Calculated properties

| compound | system | method | result |
|---|---|---|---|
| gaseous SnMe2(vinyl) | name: dimethyl(vinyl)tin | ωB97X-D3(BJ) | zero-point energy 3.095 eV |
| gaseous AlCl(AsH3) | name: (arsine)chloroaluminium | ωB97X-D3(BJ) | zero-point energy 0.681 eV; lowest harmonic wavenumber 67 cm-1; highest harmonic wavenumber 2309 cm-1 |